DFT results

[DFT-r2SCAN] tetragonal AgAs2CuN4 (space group I-4), in the unit cell of CuAgP2N4: mean distance to the nearest neighbour = 1.831 Å, mean distance from the As site to its 4 nearest neighbours = 1.749 Å
[r2SCAN+D3(BJ)] monoclinic F6HgTc (space group C2/m), +1.12% [001]/[010] shear strain: mean distance to the nearest neighbour = 1.963 Å, shortest distance from F to its first shell of neighbours = 1.855 Å, longest distance from F to its first shell of neighbours = 1.948 Å
[DFT-HSE06] rhombohedral CdPb4S4Se (space group R3m), in the unit cell of Pb4GeS4Se: mean distance to the nearest neighbour = 2.917 Å, mean distance from the Cd site to its 6 nearest neighbours = 2.837 Å
[DFT-r2SCAN] tetragonal Cd2Zr (space group I4_1/amd), -2.25% biaxial strain parallel to (001), zero out-of-plane strain: mean distance to the nearest neighbour = 3.022 Å, shortest distance from Cd to its first shell of neighbours = 3.022 Å, longest distance from Cd to its first shell of neighbours = 3.098 Å
[DFT-r2SCAN] orthorhombic CdHgMgTe4Zn (space group Pmm2), uniaxially strained by +2% along [010], zero transverse strain: mean distance to the nearest neighbour = 2.783 Å, shortest distance from Te to its first shell of neighbours = 2.692 Å, longest distance from Te to its first shell of neighbours = 2.854 Å
[DFT-PBEsol] monoclinic Ag2Mn (space group C2/m), +1.5% biaxial strain parallel to (010), zero out-of-plane strain: mean distance to the nearest neighbour = 2.791 Å, shortest distance from Ag to its first shell of neighbours = 2.813 Å, longest distance from Ag to its first shell of neighbours = 2.946 Å
[DFT-r2SCAN] monoclinic As2BaGeO8 (space group C2/m), +1.6% biaxial strain parallel to (001), zero out-of-plane strain: mean distance to the nearest neighbour = 1.801 Å, shortest distance from As to its first shell of neighbours = 1.671 Å, longest distance from As to its first shell of neighbours = 1.727 Å
[DFT-r2SCAN] Lu2Bi4O9 (space group C2), on the lattice of La2Bi4O9: mean distance to the nearest neighbour = 2.188 Å, mean distance from the Lu site to its 8 nearest neighbours = 2.435 Å
[DFT-r2SCAN] In3Al3As2Sb4 (space group P3m1), on the lattice of Ga3Al3As2Sb4: mean distance to the nearest neighbour = 2.551 Å, mean distance from the In site to its 4 nearest neighbours = 2.635 Å
[r2SCAN+rVV10] rhombohedral Ni2Se3 (space group R-3m), in the unit cell of Pd2Se3: mean distance to the nearest neighbour = 2.436 Å, mean distance from the Ni site to its 6 nearest neighbours = 2.507 Å
[DFT-r2SCAN] tetragonal Ga2N5Sc2Y (space group I4/mmm), in the unit cell of YSc2In2N5: mean distance to the nearest neighbour = 2.189 Å, mean distance from the Ga site to its 6 nearest neighbours = 2.328 Å
[DFT-r2SCAN] tetragonal Ag5Mg4Zr (space group P4/mmm), +1% biaxial strain parallel to (110), zero out-of-plane strain: mean distance to the nearest neighbour = 2.881 Å, shortest distance from Ag to its first shell of neighbours = 2.865 Å, longest distance from Ag to its first shell of neighbours = 3.586 Å